Simulation summary

Calculations on substitutional bismuth on the niobium site in non-crystalline Nb2O5 (average over sites) with HSE06 hybrid DFT (remark: this method missed its lab check; a learned potential made the glass; only 1 of 6 sites gave a value) yield an ε_vert(0→+1) − E_VBM of -0.09 eV, a vertical (Franck–Condon) 0 → +1 transition level below the CBM of 4.43 eV, an ε_vert(0→-1) − E_VBM of 3.95 eV and a vertical (Franck–Condon) 0 → -1 transition level below the CBM of 0.30 eV.
Calculations on non-crystalline In28.6Zn8.2Sn4.1O59.2 with r²SCAN+rVV10 (remark: a learned potential made the glass) yield a clamped-ion relative permittivity of 4.49 and a total static dielectric constant of 14.4.
Calculations on non-crystalline Ta19.1La13.3O67.6 with r²SCAN+rVV10 (remark: a learned potential made the glass) yield a minimum thermal conductivity at 300 K (Cahill-Pohl model) of 0.73 W m-1 K-1, a high-temperature k_min from the Cahill model of 0.79 W m-1 K-1, a longitudinal elastic wave speed of 4.13 km/s and a S-wave velocity of 2.13 km/s.
With r²SCAN+rVV10, we obtain for non-crystalline SiN0.852 (density 2.725 g/cm³) (remark: a learned potential made the glass) an average Born dynamical charge of nitrogen of -2.84 e and an average Born dynamical charge of silicon of 2.42 e.